DFT results

When CsAuPuSe3 (Cmcm) is calculated with r²SCAN+rVV10, the band centre from the valence band top (filled shells, Pu 5f) is -1.41 eV, the electrons per atom (filled shells, Se 4p) is 4.5 and the band centre from the valence band top (filled shells, Se 4p) is -2.46 eV.

We ran r²SCAN+rVV10 on Ag₈GeTe₆ (P1) and found that its band centre from the valence band top (filled shells, Te 5s) is -11.30 eV, its electrons per atom (filled shells, Te 5p) is 4.6 and its band centre from the valence band top (filled shells, Te 5p) is -2.83 eV.

When GeTeCl₂ (Pnna) is calculated with r²SCAN+rVV10, the band centre from the valence band top (filled shells, Te 5p) is -1.88 eV, the electrons per atom (filled shells, Cl 3p) is 5.3 and the band centre from the valence band top (filled shells, Cl 3p) is -3.16 eV.

We ran r²SCAN+rVV10 on ThRb₂I₅Cl (I4mm) and found that its band centre from the valence band top (filled shells, I 5p) is -1.35 eV, its electrons per atom (filled shells, Cl 3p) is 5.4 and its band centre from the valence band top (filled shells, Cl 3p) is -2.66 eV.

When VPaSr₂S₆ (P2₁/c) is calculated with r2SCAN, the band centre from the valence band top (filled shells, S 3p) is -2.48 eV.

When PuK₃Se₄ (P2/c) is calculated with r²SCAN+rVV10, the band centre from the valence band top (filled shells, Se 4p) is -1.37 eV.

We ran r²SCAN+rVV10 on Rb2Tl2HgBr6 (C2/m) and found that its band centre from the valence band top (filled shells, Hg 5d) is -5.75 eV, its electrons per atom (filled shells, Br 4p) is 5.6 and its band centre from the valence band top (filled shells, Br 4p) is -1.60 eV.

We ran r²SCAN+U+rVV10 on RbBiMnCl6 (P-31c) and found that its band centre from the valence band top (filled shells, Mn 3d) is -2.48 eV, its electrons per atom (filled shells, Cl 3p) is 5.6 and its band centre from the valence band top (filled shells, Cl 3p) is -1.98 eV.

We ran r²SCAN+rVV10 on SnMgBaS₄ (Fdd2) and found that its band centre from the valence band top (filled shells, S 3p) is -1.39 eV.

We ran r²SCAN+rVV10 on AgTl₃Rb₂Br₆ (C2/m) and found that its band centre from the valence band top (filled shells, Ag 4d) is -2.04 eV, its electrons per atom (filled shells, Br 4p) is 5.5 and its band centre from the valence band top (filled shells, Br 4p) is -1.95 eV.

When Sb2SiTe4 (R-3m) is calculated with r²SCAN+rVV10, the band centre from the valence band top (filled shells, Te 5s) is -11.66 eV, the electrons per atom (filled shells, Te 5p) is 4.2 and the band centre from the valence band top (filled shells, Te 5p) is -3.24 eV.

We ran r²SCAN+rVV10 on NpLi₂Cs₂Te₄ (C2/m) and found that its band centre from the valence band top (filled shells, Te 5s) is -9.79 eV, its electrons per atom (filled shells, Te 5p) is 4.8 and its band centre from the valence band top (filled shells, Te 5p) is -1.23 eV.

We ran r²SCAN+rVV10 on PuNa₂Te₃ (C2/m) and found that its band centre from the valence band top (filled shells, Te 5p) is -1.38 eV.

When In4AtBr3 (Cmmm) is calculated with r²SCAN+rVV10, the band centre from the valence band top (filled shells, Br 4p) is -3.46 eV.

We ran r²SCAN+rVV10 on CrAsS₃ (Pnma) and found that its band centre from the valence band top (filled shells, S 3p) is -3.17 eV.

When stannite-type SnMgCu₂S₄ is calculated with r2SCAN, the band centre from the valence band top (filled shells, S 3p) is -3.97 eV.